{"compound": "LaTa3O6", "space_group": "No. 182", "system": "temperature: 300", "method": "HSE06", "lattice thermal conductivity along c at 300 K by the Boltzmann equation in HSE06 [W/(m K)]": 8.02}
{"compound": "4H-SiC", "space_group": "No. 186", "system": "temperature: 300", "experiment": "thermal conductivity 345 W/(m K) (4H, single crystal, along c, 300 K, semi-insulating)", "method": "HSE06", "lattice thermal conductivity along c at 300 K by the Boltzmann equation in HSE06 [W/(m K)]": 367.02}